According to HSE06 hybrid DFT, a slab cut parallel to the (100) plane of Zn<sub>4</sub>Ni<sub>2</sub>Y (~10 Å thick, indexed on the ordered crystal's axes, outermost Zn replaced by Mg) has an electron work function of 3.65 eV.
At the GAM level, Sc8Sn3Bi (I4mm) shows a theoretical electronic band gap of 0.00 eV.
At the r2SCAN+D3(BJ)-ATM level, neutral Ga on the Pt site (GaPt) (site 1 of 4) in tetragonal GaPt<sub>7</sub>Ca<sub>2</sub>P<sub>3</sub> (I-4m2, #119) (26-atom supercell, referenced to the pure elements) shows an E<sub>form</sub> of 0.96 eV.
At the HSE06 hybrid DFT level, a (010)-oriented orthorhombic Al<sub>3</sub>La<sub>3</sub>Si surface (Imm2, #44) (4.4 Å thick) shows a theoretical electronic band gap of 0.00 eV.
According to r2SCAN meta-GGA, monoclinic Cu<sub>2</sub>Pd<sub>6</sub>Ge (C2/m, #12) has a length of lattice vector a of 8.252 Å, a unit-cell parameter b of 3.983 Å and a c lattice constant of 7.918 Å.
According to r2SCAN meta-GGA, Al-site Cd (CdAl) in tetragonal Al<sub>4</sub>Ni<sub>3</sub>Pt (I4/mmm, #139) (substitution level 1/16) has a length of lattice vector a of 4.116 Å, a c lattice constant of 11.95 Å, an average distance from the impurity site to the 14 nearest atoms of 2.779 Å and a relative change in volume per atom of 1.560 %.
At the DFT (PBEsol) level, a (110)-oriented tetragonal SnAu<sub>2</sub> surface (I4/mmm, #139) (13.1 Å thick) shows an electron work function of 4.57 eV.
At the DFT-LDA level, As-site Si (SiAs) (next to 2 Al and 2 In) in tetragonal ordered In<sub>0.8</sub>Al<sub>0.2</sub>P<sub>0.2</sub>As<sub>0.8</sub> (I-4m2, #119) (substitution level 1/12) (remark: doubtful: it includes the strain energy of another functional's geometry) shows a substitutional energy of 1.74 eV.
At the DFT-LDA level, Se-site P (PSe) (site 3 of 3) in trigonal MoZrSe<sub>3</sub>Te (P3m1, #156) (substitution level 1/12) (remark: doubtful: it includes the strain energy of another functional's geometry) shows a substitutional energy of 1.32 eV.
According to r2SCAN+rVV10+SOC, In-site Pb (PbIn) (site 1 of 2) in orthorhombic ordered In<sub>0.75</sub>Al<sub>0.25</sub>As (Amm2, #38) (substitution level 1/12) (remark: doubtful: it includes the strain energy of another functional's geometry) has a substitutional energy of 1.52 eV.
At the r2SCAN meta-GGA level, Zr4AlIn (Amm2) shows a theoretical density of 6.524 g/cm³, a mean NN distance of 2.881 Å, an average bond length from In to its 11 closest atoms of 3.113 Å and an average bond length from Al to its 11 closest atoms of 3.086 Å.
According to OFR2, BaBiO3 (P-1) (remark: doubtful: it includes the strain energy of another functional's geometry) has a formation enthalpy of -1.93 eV/atom.